First-principles data

| crystal | symmetry | functional | remark | formation energy [eV per atom] |
|---|---|---|---|---|
| Cd₂Cr₂O₅ | Ima2 | PBE+U | - | -1.73 |
| PtSeTe | P3m1 | LDA | doubtful: it includes the strain energy of another functional's geometry | -0.36 |